Simulation summary

According to DFT (r2SCAN), a Zn atom (bonded to 4 O; 2.42 Å from the defect) (the higher in shift of 2 such) at interstitial H (charge +1; as a hydroxyl; nearest metals Ga at 2.2 Å, Zn at 2.4 Å, Zn at 2.4 Å, Zn at 2.5 Å and In at 2.7 Å) in amorphous InGaZnO4 (cooled at 3 K/ps) (remark: not checked against measurements; a learned potential made the glass; without the cell's charged background, about 0.2 eV higher per unit of positive charge; with the core hole its sign may differ) has an initial-state Zn 1s binding-energy shift (relative to its element's mean in the defect-free film) of 0.12 eV and an initial-state Zn 1s binding-energy shift (relative to the same atom without the defect) of 0.17 eV.